Computed values

crystal	space group	method	remark	result	observed
YAgSe$_2$O$_8$	R-3, No. 148	DFT (r2SCAN)	has imaginary modes	ε$_∞$ 3.22; refractive index n 1.79; optical birefringence 0.011; normal-incidence reflectance below the band gap 0.081; optical polarizability 17.0 Å³ per formula unit; highest polar longitudinal optical phonon frequency 970 cm⁻¹	-
Fe$_2$LiF$_6$	P4$_2$/mnm, No. 136	hybrid DFT (HSE06)	-	ε$_∞$ 6.99; refractive index n 2.64; optical birefringence 2.496; normal-incidence reflectance below the band gap 0.204; optical polarizability 15.8 Å³ per formula unit	-
Cs$_2$PdCl$_4$ (caesium tetrachloropalladate(II))	P4/mmm, No. 123	r²SCAN and r²SCAN+rVV10	-	ε$_∞$ 2.61; ionic part of the relative permittivity 1.75; refractive index n 1.61; optical birefringence 0.111; normal-incidence reflectance below the band gap 0.055; optical polarizability 21.0 Å³ per formula unit	Cs2PdCl4 (phase not stated): refractive index 1.72 (at 589 nm, in the basal plane)
Sb1 Si1 Te3	R-3	r²SCAN and r²SCAN+rVV10	-	ε$_∞$ 15.7; ionic part of the relative permittivity 17.7; refractive index n 3.96; optical birefringence 1.075; normal-incidence reflectance below the band gap 0.356; optical polarizability 32.1 Å³ per formula unit	-
NdAsO4	P21/c	DFT (r2SCAN)	-	ε$_∞$ 3.57; ionic part of the relative permittivity 8.42; refractive index n 1.89; optical birefringence 0.073; normal-incidence reflectance below the band gap 0.095; optical polarizability 8.79 Å³ per formula unit	-
NH$_4$NiGa$_2$(PO$_4$)$_3$·2H$_2$O	C2/c, No. 15	hybrid DFT (HSE06)	-	ε$_∞$ 2.57; refractive index n 1.60; optical birefringence 0.034; normal-incidence reflectance below the band gap 0.054; optical polarizability 23.4 Å³ per formula unit	-
ZnMgSi$_2$As$_4$	I-4, No. 82	DFT (r2SCAN)	-	ε$_∞$ 9.90; ionic part of the relative permittivity 1.95; refractive index n 3.15; optical birefringence 0.039; normal-incidence reflectance below the band gap 0.268; optical polarizability 32.1 Å³ per formula unit	-
Ba2ZnHfS5	Cmc21	hybrid DFT (HSE06)	-	ε$_∞$ 5.43; refractive index n 2.33; optical birefringence 0.194; normal-incidence reflectance below the band gap 0.160; optical polarizability 31.5 Å³ per formula unit	-
Y$_5$Lu$_3$O$_{12}$	P1, No. 1	hybrid DFT (HSE06)	-	ε$_∞$ 3.58; refractive index n 1.89; optical birefringence 0.002; normal-incidence reflectance below the band gap 0.095; optical polarizability 32.1 Å³ per formula unit	-
La2CoPtO6	P21/c	r²SCAN+U and HSE06	-	ε$_∞$ 5.41; ionic part of the relative permittivity 13.1; refractive index n 2.33; optical birefringence 0.024; normal-incidence reflectance below the band gap 0.159; optical polarizability 18.0 Å³ per formula unit	-
InNiF$_6$	P-1, No. 2	r²SCAN+U and HSE06	-	ε$_∞$ 2.66; ionic part of the relative permittivity 3.22; refractive index n 1.63; optical birefringence 0.100; normal-incidence reflectance below the band gap 0.057; optical polarizability 8.39 Å³ per formula unit	-
LiCsF$_2$	C2/c, No. 15	hybrid DFT (HSE06)	-	ε$_∞$ 2.16; refractive index n 1.47; optical birefringence 0.005; normal-incidence reflectance below the band gap 0.036; optical polarizability 4.70 Å³ per formula unit	-
InMgYTe$_3$	Cmcm, No. 63	hybrid DFT (HSE06)	-	ε$_∞$ 8.65; refractive index n 2.94; optical birefringence 0.096; normal-incidence reflectance below the band gap 0.243; optical polarizability 33.2 Å³ per formula unit	-
Cu$_2$La$_2$SrO$_6$	I4/mmm, No. 139	r²SCAN and HSE06	-	ε$_∞$ 4.80; ionic part of the relative permittivity 34.5; refractive index n 2.19; optical birefringence 0.132; normal-incidence reflectance below the band gap 0.139; optical polarizability 19.6 Å³ per formula unit	-
KB21H18	C2	DFT (r2SCAN)	-	ε$_∞$ 2.98; ionic part of the relative permittivity 1.70; refractive index n 1.73; optical birefringence 0.144; normal-incidence reflectance below the band gap 0.071; optical polarizability 35.8 Å³ per formula unit	-
SnZr$_3$O$_8$	P-43m, No. 215	DFT (r2SCAN)	-	ε$_∞$ 5.00; ionic part of the relative permittivity 30.3; refractive index n 2.24; optical birefringence 0.000; normal-incidence reflectance below the band gap 0.146; optical polarizability 18.4 Å³ per formula unit	-